BaPb3-type yttrium trialuminide by r²SCAN → theoretical E_gap 0.00 eV
SnZnMn in P4/nmm by r²SCAN → largest atom-resolved magnetic moment 3.67 μB, μ_0M 0.00 T, abs(P(E_F)) 0.0 %, ferromagnetic stabilization energy relative to the lowest competing magnetic order -13 meV per magnetic atom
TlCr5Te8 in C2/m by r²SCAN → largest atom-resolved magnetic moment 3.24 μB, μ_0M 0.46 T, abs(P(E_F)) 99 %, ferromagnetic stabilization energy relative to the lowest competing magnetic order 15 meV per magnetic atom
CsCu3TiSe4 in P21/m by r²SCAN → E_f -0.88 eV/atom
BF3 in P212121 by r2SCAN+D4 → theoretical E_gap 9.43 eV
YGd2H4 in R-3m by r²SCAN → calculated density 6.17 g/cm^3, E_compound − E_competing phases 35 meV atom⁻¹, cohesion energy 3.70 eV/atom, electronic density of states at the Fermi level N(E_F) 0.30 per eV per atom
Bi2Mg2Sr in P-3m1 by HSEsol → net magnetization 0.00 μB per atom
BaGe2P2 in I41/amd by HSE → theoretical E_g^dir 1.12 eV
Mg2Ru3TaO12 in I41md by r²SCAN → net magnetization 0.17 μB per atom
PuAcO4 in R-3m by r²SCAN → shear modulus G 59 GPa, Young's modulus 158 GPa
CaRbSb in P4/nmm by r²SCAN → net magnetization 0.00 μB per atom
Ir2OsTa in P4/mmm by GGA-PBE → net magnetization 0.00 μB per atom
potassium hexafluoronickelate(III) (K3NiF6) in C2/m by r2SCAN+U (remark: the magnetic order is undecided) → largest atom-resolved magnetic moment 0.90 μB, μ_0M 0.07 T, ferromagnetic stabilization energy relative to the lowest competing magnetic order 0.0 meV per magnetic atom
BiCrO3 in C2/c by GGA-PBE → theoretical E_g^dir 0.93 eV
HgBr2 in Pnma by HSE → theoretical E_g^dir 3.66 eV [observed: HgBr2 (Cmc21): band gap = 3.5 eV (end member of Hg(BrxI1-x)2)]
LiMoNF5 in P-1 by r²SCAN → calculated density 3.04 g/cm^3, E_compound − E_competing phases 9 meV atom⁻¹, cohesion energy 4.53 eV/atom